Computed values

crystal	symmetry	case	theory	remark	result
W2Ru3Ir3	P-6m2	neutral Ir vacancy, 24-atom cell, from the pure elements	r2SCAN+SOC	doubtful: it includes the strain energy of another functional's geometry	defect formation enthalpy ΔHf 3.65 eV
tetragonal strontium titanate	No. 140	bromine substitutional on oxygen (6-fold site), on 1 of 24 sublattice sites	BLYP	doubtful	net μ_spin per cell 0.230 μB; highest spin moment of any atom 0.035 μB
Ti4MnSe8	No. 166	antimony substitutional on selenium (3-fold site), on 1 of 16 sublattice sites	DFT-PBEsol	-	unit cell dimension a 7.000 Å; length of lattice vector c 18.79 Å; average of the 3 shortest interatomic distances from the doping site 2.794 Å; per-atom volume change ΔV/V0 0.226 %
NiCo3	No. 221	-	OFR2	-	calculated band gap 0.00 eV
Ba9Ge4O	No. 12	neutral vacancy on the barium sublattice (14-fold site), supercell size: 28 atoms	DFT-PBEsol	-	calculated max. energy gap near EF 0.213 eV; calculated E_LUMO − E_HOMO 0.000 eV
RbNaPtF6	No. 149	neutral fluorine interstitial, supercell size: 27 atoms	DFT (LDA)	-	net μ_spin per cell 0.996 μB; highest spin moment of any atom 0.288 μB
BaYPt2	No. 123	(110) surface, slab thickness = 7.5 Å	PET-OMAD-S (machine-learned potential)	-	E_surf 0.72 J/m²
HfCuSiAs	No. 129	-	r2SCAN+SOC	-	density of electronic states g(E) within roughly 0.2 eV on either side of the Fermi level 0.160 states/eV per atom
CsRbCa2Bi2	P4mm	neutral Bi interstitial, 24-atom cell, from the pure elements	AM05	doubtful: it includes the strain energy of another functional's geometry	defect formation enthalpy ΔHf 1.01 eV
Si8Ge5CSn2	No. 6	-	DFT (r2SCAN)	-	formation energy 0.23 eV per atom
Ba2SrReO6	No. 12	-	r2SCAN+rVV10	-	density of electronic states g(E) within roughly 0.4 eV on either side of the Fermi level 0.518 states/eV per atom
RbWCl6	No. 166	vanadium substitutional on tungsten, on 1 of 4 sublattice sites	r2SCAN+rVV10	-	near-EF spin polarization 87.72 %; net μ_spin per cell 3 μB; highest spin moment of any atom 0.974 μB
CaZn2Al2	No. 139	neutral calcium on the aluminum site, supercell size: 25 atoms	DFT-PBEsol	-	density of electronic states g(E) within roughly 0.4 eV on either side of the Fermi level 0.372 states/eV per atom
InSbTe2	R-3m	(10-10) surface, 6.4 Å film	HISS	-	electron affinity (EA) 4.58 eV
Ca2VIr3	No. 194	(10-10) surface, slab thickness = 9.5 Å	PET-OMAD-S (machine-learned potential)	-	E_surf 1.51 J/m²
Heusler Co2MnGa	Fm-3m	Sn substituting for Mn, 1 in 8	r2SCAN+rVV10	-	density of electronic states g(E) within roughly 0.4 eV on either side of the Fermi level 0.727 states/eV per atom; near-EF spin polarization 7.19 %; net μ_spin per cell 33 μB; highest spin moment of any atom 3.123 μB
stillwellite-type lead borophosphate	-	neutral phosphorus interstitial, supercell size: 24 atoms	DFT (r2SCAN)	-	net μ_spin per cell 1 μB; highest spin moment of any atom 0.143 μB
Ca2Pt2Sn	No. 71	(100) surface, slab thickness = 6.7 Å	hybrid DFT (HSE06)	doubtful: it includes the strain energy of another functional's geometry	E_surf 1.00 J/m²
Sr3AsSb	No. 59	sulfur substitutional on arsenic, on 1 of 6 sublattice sites	DFT-PBEsol	-	substitution energy -1.05 eV
YScN2	No. 160	silicon substitutional on nitrogen (site 8 of 8), on 1 of 24 sublattice sites	DFT (r2SCAN)	-	calculated E_LUMO − E_HOMO 0.000 eV
Cs2Y2S3Te	No. 156	(11-20) surface, slab thickness = 8.3 Å	r2SCAN+D3(BJ)	-	electron affinity (EA) 1.63 eV
Co2FeSi	No. 225	rhodium substitutional on cobalt, on 1 of 16 sublattice sites	hybrid DFT (HSE06)	-	density of electronic states g(E) within roughly 0.4 eV on either side of the Fermi level 0.114 states/eV per atom; near-EF spin polarization 99.72 %; net μ_spin per cell 48 μB; highest spin moment of any atom 3.335 μB
Fe5AgPt3Ni	No. 25	-	hybrid DFT (HSE06)	-	net spin moment 1.79 Bohr magnetons per atom
SrCaIr2Si2	No. 99	-	HISS	-	density of electronic states g(E) within roughly 0.4 eV on either side of the Fermi level 0.368 states/eV per atom
NbMo2Al8	-	(100) film, about 14 Å thick (on the ordered crystal's own axes)	DFT-PBEsol	-	density of electronic states g(E) within roughly 0.2 eV on either side of the Fermi level 0.430 states/eV per atom
FeF2 (iron(II) fluoride)	-	(001) thin film, ca. 10 Å thick, outermost fluorine exchanged for chlorine	hybrid DFT (HSE06)	doubtful: the result may owe much to the strain of another method's geometry	valence band maximum below the vacuum level 6.85 eV
Hf5Te6Se2	No. 12	-	MACE-MPA-0 (machine-learned potential)	-	transverse acoustic velocity vT in polycrystalline form 1.445 km s⁻¹; Debye temperature from elastic wave velocities 158.5 K
Al2B3P4As	R3m	(11-20) surface, 5.2 Å film	DFT-PBEsol	-	E_surf 1.01 J/m²
Hf3Rh2CuGaAl2	No. 8	-	DFT (r2SCAN)	-	density of electronic states g(E) within roughly 0.4 eV on either side of the Fermi level 0.331 states/eV per atom
ScAg5	No. 123	gold substitutional on silver (next to 10 Ag), on 1 of 20 sublattice sites	hybrid DFT (HSE06)	-	substitution energy -0.16 eV
CaYAuAg	No. 216	(110) surface, slab thickness = 10.1 Å	vdW-DF-C09	-	work function 2.53 eV
ScTa6Nb2	Immm	-	DFT (r2SCAN)	-	density ρ 13.10 g/cm3; average nearest-neighbor distance 2.815 Å; unit cell dimension a 3.336 Å; unit-cell edge length b 9.971 Å; length of lattice vector c 10.03 Å; mean nearest-neighbour (NN) distance of niobium for a coordination number of 8 2.876 Å